Simulation summary

Task: estimate the r2SCAN+rVV10 with HSE06 band edges result for P63/mmc Pt2B(0001) on P42/mnm TiO2(110) (remark: this method failed a lab check: a barrier's change between two metals on one substrate).
Answer: n-type Schottky barrier height 0.480 eV and p-type Schottky barrier height 2.89 eV

Task: estimate the r2SCAN+rVV10 with HSE06 band edges result for Pm-3m ErMg(110) on I-42m Cu2ZnGeS4(110), fit 2 (remark: this method failed a lab check: a barrier's change between two metals on one substrate; 4f levels left out).
Answer: n-type Schottky barrier height 0.512 eV and p-type Schottky barrier height 1.15 eV

Task: estimate the r2SCAN+rVV10 with HSE06 band edges result for cubic hafnium nitride (100) on a cubic beryllium selenide (100) substrate (remark: this method failed a lab check: a barrier's change between two metals on one substrate).
Answer: n-type Schottky barrier height 1.06 eV and p-type Schottky barrier height 2.27 eV

Task: estimate the r2SCAN+rVV10 with HSE06 band edges result for Fm-3m Au(111) on Fm-3m K2O(111) (remark: this method failed a lab check: a barrier's change between two metals on one substrate).
Answer: n-type Schottky barrier height 2.57 eV and p-type Schottky barrier height 0.644 eV